DFT results

crystal & system & functional & remark & mean bond length of peroxide O bound to 2 cations (at the surface) [Å] & mean Bader charge of peroxide O bound to 2 cations (at the surface) [e] \\
\hline
a free-standing (010) film of 6 cation layers cut from polar orthorhombic (Pca21) ZrO2 & polar axis c, with 1 × (O added as a peroxide) on each face per 27 Å² cell & r2SCAN+rVV10 & not checked against measurements & 2.23 & -0.69 \\
a free-standing (101) film of 6 cation layers cut from rutile (P42/mnm) SnO2 & with 1 × (O added as a peroxide) on each face per 27 Å² cell & r2SCAN+rVV10 & not checked against measurements & 2.22 & -0.67 \\
a free-standing (001) film of 6 cation layers cut from θ (C2/m) Al2O3 & indexed on a 11.8 × 2.9 × 5.6 Å cell, 2×1 cell, with 1 × (O added as a peroxide) on each face per 34 Å² cell & r2SCAN+rVV10 & not checked against measurements & 1.93 & -0.86 \\